First-principles data

formula	case	theory	remark	outward kinetic energy of the emitted sulfur atom far from the surface, estimated for a recoil of 5.7 eV [eV]	outward kinetic energy of the emitted sulfur atom far from the surface, estimated for a recoil of 7.866 eV [eV]
initially clean Mo(100) with 10.1 S atoms added per nm²	recoil ejection of S from the surface, kick along the outward normal to the S atom, which has 4 S-Mo bonds to the surface and is outermost, 0.79 nm² cell at 0 K	r2SCAN molecular dynamics	not checked against measurements	0.18	2.38